compound; space group; functional; absorptive part of the interband relative permittivity at 3 eV; absorptive part of the interband relative permittivity at 5 eV
Ba3Au3P2; Cmcm; r²SCAN+rVV10; 8.5; 5.6
Sr5Ge3; I4/mcm; DFT (r2SCAN); 12; 5.4